- m-ZrO2, Al_Zr–Al_Zr pair, charge state -2: r2SCAN net atomic charge from Bader analysis for one O atom 4.5 Å from the center of the defect -1.31 e
- a single W adatom on Pt(111) under 1.5% of biaxial compression: transition-state theory on RPBE with r²SCAN+rVV10's prefactor (remark: not checked against measurements; the prefactor is assumed, and may be tenfold off) rate constant k_ex(25 °C) per path for exchange with a surface atom 0.17 s⁻¹, rate constant k_ex(100 °C) per path for exchange with a surface atom 86 s⁻¹, rate constant k_ex(250 °C) per path for exchange with a surface atom 100000 s⁻¹, rate constant k_ex(400 °C) per path for exchange with a surface atom 5.1e+06 s⁻¹